Calculated properties

ScSbTe₃ (space group Pnma), holes; r2SCAN+SOC (remark: The undoped crystal's own electrons and holes change the coefficient by 10 μV/K or more up to 10¹⁸ per cm³ at 600 K and up to 10¹⁹ at 900 K, and the second set's often at heavier doping and lower temperature too. Those values hang on the gap, and on giving electrons and holes the same relaxation time. r2SCAN usually makes a gap too narrow. HSE06 gives these bands a gap of 0.95 eV); Seebeck coefficient at 600 K (doping 1e+18 per cm³): 584 μV/K; Seebeck coefficient at 600 K (doping 1e+19 per cm³): 413 μV/K; Seebeck coefficient at 600 K (doping 1e+20 per cm³): 224 μV/K; Seebeck coefficient at 600 K (doping 1e+21 per cm³): 62 μV/K
alpha-Sn (space group Fd-3m), electrons; HSE06+SOC; Seebeck coefficient at 600 K (doping 1e+18 per cm³): -142 μV/K; Seebeck coefficient at 600 K (doping 1e+19 per cm³): -185 μV/K; Seebeck coefficient at 600 K (doping 1e+20 per cm³): -126 μV/K
HfMo2O8 (space group P-3m1), electrons; HSE06+SOC; Seebeck coefficient at 600 K (doping 1e+18 per cm³): -659 μV/K; Seebeck coefficient at 600 K (doping 1e+19 per cm³): -461 μV/K; Seebeck coefficient at 600 K (doping 1e+20 per cm³): -271 μV/K; Seebeck coefficient at 600 K (doping 1e+21 per cm³): -113 μV/K
Ba₂ZrS₄ (space group I4/mmm), holes; r2SCAN+SOC (remark: The undoped crystal's own electrons and holes change the coefficient by 10 μV/K or more up to 10¹⁹ per cm³ at 900 K, and the second set's often at heavier doping and lower temperature too. Those values, of which some even have their sign reversed, hang on the gap, and on giving electrons and holes the same relaxation time. r2SCAN usually makes a gap too narrow. HSE06 gives these bands a gap of 1.35 eV); Seebeck coefficient at 600 K (doping 1e+18 per cm³): 708 μV/K; Seebeck coefficient at 600 K (doping 1e+19 per cm³): 514 μV/K; Seebeck coefficient at 600 K (doping 1e+20 per cm³): 320 μV/K; Seebeck coefficient at 600 K (doping 1e+21 per cm³): 151 μV/K
Bi₃In₃S₈ (space group R3̄m), CB electrons; HSE06+SOC; Seebeck coefficient at 600 K (doping 1e+18 per cm³): -7 μV/K; Seebeck coefficient at 600 K (doping 1e+19 per cm³): -7 μV/K; Seebeck coefficient at 600 K (doping 1e+20 per cm³): -7 μV/K; Seebeck coefficient at 600 K (doping 1e+21 per cm³): -4 μV/K
BaLa₂ZnS₅ (space group I4/mcm), holes; HSE06+SOC; Seebeck coefficient at 600 K (doping 1e+18 per cm³): 626 μV/K; Seebeck coefficient at 600 K (doping 1e+19 per cm³): 429 μV/K; Seebeck coefficient at 600 K (doping 1e+20 per cm³): 242 μV/K; Seebeck coefficient at 600 K (doping 1e+21 per cm³): 91 μV/K
SrBi₂B₄O₁₀ (space group P1̄), CB electrons; HSE06+SOC (remark: The electrons are so heavy that they may hop rather than move in bands, which the calculation assumes); Seebeck coefficient at 600 K (doping 1e+18 per cm³): -724 μV/K; Seebeck coefficient at 600 K (doping 1e+19 per cm³): -526 μV/K; Seebeck coefficient at 600 K (doping 1e+20 per cm³): -326 μV/K; Seebeck coefficient at 600 K (doping 1e+21 per cm³): -120 μV/K
Ag2Ga2Se3S (space group C2), electrons; HSE06+SOC; Seebeck coefficient at 600 K (doping 1e+18 per cm³): -336 μV/K; Seebeck coefficient at 600 K (doping 1e+19 per cm³): -156 μV/K; Seebeck coefficient at 600 K (doping 1e+20 per cm³): -48 μV/K
Sr2GeS4 (space group P21/m), electrons; HSE06+SOC; Seebeck coefficient at 600 K (doping 1e+18 per cm³): -620 μV/K; Seebeck coefficient at 600 K (doping 1e+19 per cm³): -423 μV/K; Seebeck coefficient at 600 K (doping 1e+20 per cm³): -235 μV/K; Seebeck coefficient at 600 K (doping 1e+21 per cm³): -89 μV/K
Ruddlesden-Popper Sr₂TiO₄, holes; HSE06+SOC; Seebeck coefficient at 600 K (doping 1e+18 per cm³): 774 μV/K; Seebeck coefficient at 600 K (doping 1e+19 per cm³): 576 μV/K; Seebeck coefficient at 600 K (doping 1e+20 per cm³): 380 μV/K; Seebeck coefficient at 600 K (doping 1e+21 per cm³): 200 μV/K
Cd₃Te₂S (space group P3m1), CB electrons; HSE06+SOC; Seebeck coefficient at 600 K (doping 1e+18 per cm³): -326 μV/K; Seebeck coefficient at 600 K (doping 1e+19 per cm³): -150 μV/K; Seebeck coefficient at 600 K (doping 1e+20 per cm³): -50 μV/K
α-BiTaO₄, CB electrons; HSE06+SOC; Seebeck coefficient at 600 K (doping 1e+18 per cm³): -682 μV/K; Seebeck coefficient at 600 K (doping 1e+19 per cm³): -484 μV/K; Seebeck coefficient at 600 K (doping 1e+20 per cm³): -290 μV/K; Seebeck coefficient at 600 K (doping 1e+21 per cm³): -116 μV/K
Sr3P4 (space group Fdd2), holes; r2SCAN+SOC (remark: The undoped crystal's own electrons and holes change the coefficient by 10 μV/K or more up to 10¹⁸ per cm³ at 900 K, and the second set's often at heavier doping and lower temperature too. Those values hang on the gap, and on giving electrons and holes the same relaxation time. r2SCAN usually makes a gap too narrow. HSE06 gives these bands a gap of 1.49 eV); Seebeck coefficient at 600 K (doping 1e+18 per cm³): 743 μV/K; Seebeck coefficient at 600 K (doping 1e+19 per cm³): 545 μV/K; Seebeck coefficient at 600 K (doping 1e+20 per cm³): 346 μV/K; Seebeck coefficient at 600 K (doping 1e+21 per cm³): 147 μV/K
ordered In₀.₅Ga₀.₅S (space group I4/mcm), CB electrons; HSE06+SOC; Seebeck coefficient at 600 K (doping 1e+18 per cm³): -25 μV/K; Seebeck coefficient at 600 K (doping 1e+19 per cm³): -63 μV/K; Seebeck coefficient at 600 K (doping 1e+20 per cm³): -61 μV/K
CaLa₂S₂F₄ (space group I4/mmm), holes; HSE06+SOC; Seebeck coefficient at 600 K (doping 1e+18 per cm³): 618 μV/K; Seebeck coefficient at 600 K (doping 1e+19 per cm³): 421 μV/K; Seebeck coefficient at 600 K (doping 1e+20 per cm³): 234 μV/K; Seebeck coefficient at 600 K (doping 1e+21 per cm³): 106 μV/K
Bi₃O₅ (space group P1̄), holes; HSE06+SOC; Seebeck coefficient at 600 K (doping 1e+18 per cm³): 726 μV/K; Seebeck coefficient at 600 K (doping 1e+19 per cm³): 527 μV/K; Seebeck coefficient at 600 K (doping 1e+20 per cm³): 330 μV/K; Seebeck coefficient at 600 K (doping 1e+21 per cm³): 135 μV/K